DFT results

PBEsol+SOC gives Mg3Pt6Co2Ni [C2/m, #12] (remark: doubtful: it includes the strain energy of another functional's geometry) an energy of mixing ΔE_mix (reference states: MgPt2Ni and MgPt2Co, both in space group Cmmm) of -0.309 meV atom⁻¹.